First-principles data

Compound & Theory & Thermal ionisation energy of the first trapped electron [eV] & Relaxation energy E_rel of the first electron [eV] & Optical depth of the first trapped electron [eV] & Binding energy [eV] \\
\hline
defect complex of a threefold-coordinated vacancy and an adjacent tin impurity in HfO2 at Δμ(O) = −2 eV & HSE06 & 2.30 & 1.68 & 3.98 & 0.417 \\